Simulation summary

| formula | case | functional | remark | reaction barrier from the adsorbed state [eV] | transition-state level, with the zero of energy at the separated reactants [eV] |
|---|---|---|---|---|---|
| non-crystalline SiO₂ with 4.1 surface OH groups per square nanometer | reaction FC6H4NH2 → C6H5FN* + H* (by N-H scission, opening one of the surface's Si-O bonds), 1.45 nm² surface unit cell | ωB97M-V//r2SCAN+rVV10 | r2SCAN+rVV10 missed its lab check on barriers; one patch of a glass that a learned potential made; the slab has a lower form | 1.76 | 0.61 |